Calculated properties

crystal & symmetry & method & result \\
\hline
KLiInCl5 & C2/c, monoclinic & r2SCAN+rVV10 & occupied Cl 3p band center relative to the valence band maximum -1.08 eV \\
TlCoS4 & P-1, triclinic & r2SCAN+rVV10 & occupied S 3p band center relative to the valence band maximum -4.02 eV \\
CrGeS3 & R-3, rhombohedral & r2SCAN+rVV10 & occupied S 3p band center relative to the valence band maximum -2.72 eV \\
Ba3PbTe4 & Pmmm, orthorhombic & r2SCAN+rVV10 & occupied Te 5s band center relative to the valence band maximum -9.44 eV; Te 5p electron count per atom (filled states) 5.2; occupied Te 5p band center relative to the valence band maximum -0.98 eV \\
Cs3Rb2NpS6 & C2/m, monoclinic & r2SCAN+rVV10 & occupied Np 5f band center relative to the valence band maximum -1.09 eV; S 3p electron count per atom (filled states) 4.7; occupied S 3p band center relative to the valence band maximum -1.29 eV \\
Cs2LiEuBr6 & Fm-3m, cubic & r2SCAN+rVV10 & occupied Br 4p band center relative to the valence band maximum -1.17 eV \\
PtGeS4 & C2/m, monoclinic & r2SCAN+rVV10 & occupied S 3p band center relative to the valence band maximum -2.97 eV \\
CsNpVCl6 & P312, trigonal & r2SCAN+U & occupied V 3d band center relative to the valence band maximum -0.89 eV; Cl 3p electron count per atom (filled states) 5.5; occupied Cl 3p band center relative to the valence band maximum -3.40 eV \\
Na2Cr2USe6 & C2/m, monoclinic & r2SCAN meta-GGA & occupied Se 4p band center relative to the valence band maximum -2.84 eV \\
copper antimony disulfide & C2/c, monoclinic & r2SCAN+rVV10 & occupied S 3p band center relative to the valence band maximum -3.17 eV \\
KLiTlBr3 & P21/m, monoclinic & r2SCAN+rVV10 & occupied Br 4p band center relative to the valence band maximum -1.55 eV \\
FrGdHgSe3 & Cmcm, orthorhombic & r2SCAN+rVV10 & occupied Se 4p band center relative to the valence band maximum -1.67 eV \\
TlH2Br3 & C2/c, monoclinic & r2SCAN+rVV10 & occupied Br 4p band center relative to the valence band maximum -1.50 eV \\
KPb2SbCl8 & P2/m, monoclinic & r2SCAN+rVV10 & occupied Sb 5s band center relative to the valence band maximum -7.45 eV; Sb 5p electron count per atom (filled states) 1.9; Cl 3p electron count per atom (filled states) 5.5; occupied Cl 3p band center relative to the valence band maximum -2.50 eV \\
Ag2CdSiS4 & Pmn21, orthorhombic & r2SCAN meta-GGA & occupied S 3p band center relative to the valence band maximum -3.22 eV \\
TlAg2IrCl6 & R-3, rhombohedral & r2SCAN+rVV10 & occupied Ir 5d band center relative to the valence band maximum -2.37 eV; Cl 3p electron count per atom (filled states) 5.4; occupied Cl 3p band center relative to the valence band maximum -3.41 eV \\
KTl2CrCl6 & P21/c & r2SCAN+U+rVV10 & occupied Cr 3d band center relative to the valence band maximum -2.33 eV; Cl 3p electron count per atom (filled states) 5.5; occupied Cl 3p band center relative to the valence band maximum -1.97 eV \\
La3FeGaS7 & P63, hexagonal & r2SCAN meta-GGA & occupied Ga 4s band center relative to the valence band maximum -8.40 eV; Ga 4p electron count per atom (filled states) 1.6; S 3p electron count per atom (filled states) 4.7; occupied S 3p band center relative to the valence band maximum -3.02 eV \\
RbTlCdBr6 & P312, trigonal & r2SCAN+rVV10 & occupied Cd 4d band center relative to the valence band maximum -6.78 eV; Br 4p electron count per atom (filled states) 5.5; occupied Br 4p band center relative to the valence band maximum -1.02 eV \\
CsHgUBr6 & P-31c, trigonal & r2SCAN+U & occupied U 5f band center relative to the valence band maximum -1.73 eV; Br 4p electron count per atom (filled states) 5.3; occupied Br 4p band center relative to the valence band maximum -2.29 eV \\
ScPSe3S & P-1, triclinic & r2SCAN+rVV10 & occupied S 3p band center relative to the valence band maximum -3.00 eV \\
MgAl2Te2Se2 & P1 & r2SCAN+rVV10 & occupied Se 4p band center relative to the valence band maximum -2.45 eV \\
RbLiPb2Cl6 & R3, rhombohedral & r2SCAN+rVV10 & occupied Cl 3p band center relative to the valence band maximum -2.05 eV \\
CeSe2I2 & C2/m & r2SCAN+rVV10 & occupied I 5p band center relative to the valence band maximum -1.78 eV \\
Ba4InTe5 & I4 & r2SCAN+rVV10 & occupied Te 5s band center relative to the valence band maximum -10.13 eV; Te 5p electron count per atom (filled states) 5.2; occupied Te 5p band center relative to the valence band maximum -1.72 eV \\
PbAc2I2 & R-3m, rhombohedral & r2SCAN+rVV10 & occupied Ac 5f band center relative to the valence band maximum -2.18 eV; I 5p electron count per atom (filled states) 5.2; occupied I 5p band center relative to the valence band maximum -3.59 eV \\
RbCuPaSe3 & Cmcm, orthorhombic & r2SCAN+rVV10 & occupied Pa 5f band center relative to the valence band maximum -1.03 eV; Se 4p electron count per atom (filled states) 4.6; occupied Se 4p band center relative to the valence band maximum -3.50 eV \\
Rb2AgPuCl6 & I4/m, tetragonal & r2SCAN+U & occupied Pu 5f band center relative to the valence band maximum -0.51 eV; Cl 3p electron count per atom (filled states) 5.5; occupied Cl 3p band center relative to the valence band maximum -2.85 eV \\
PbHgI2 & R3m, rhombohedral & r2SCAN+rVV10 & occupied I 5p band center relative to the valence band maximum -2.23 eV \\
CsSm2CuSe4 & Cmcm, orthorhombic & r2SCAN+rVV10 & occupied Se 4p band center relative to the valence band maximum -2.64 eV \\
C6H9BBr3P & P21/c, monoclinic & r2SCAN+rVV10 & occupied Br 4p band center relative to the valence band maximum -1.33 eV \\
K3Sc2CrSe6 & C2/m, monoclinic & r2SCAN+rVV10 & occupied Se 4p band center relative to the valence band maximum -2.13 eV \\